| Formula | Space group | Functional | Result |
|---|---|---|---|
| Hg$_{4}$O$_{3}$Br | P$\bar{1}$, #2 | r2SCAN+rVV10 | formation energy -0.44 eV/atom |
| KNaO | P$\bar{1}$, #2 | HSE06 | calculated band gap 3.06 eV |
| InOBr | Pmmn | rev-vdW-DF2 | calculated excess of a free layer's least direct gap over its band gap 0.11 eV; depth of a free layer's highest filled level below the vacuum's 7.30 eV; step in the vacuum level across a free layer 0.00 eV; calculated excess of a free layer's band gap over the crystal's 0.34 eV; net moment of a free layer 0 μB per nm² |
| Ca4LaSbTe4 | Cmcm | r2SCAN | calculated least direct gap 0.67 eV |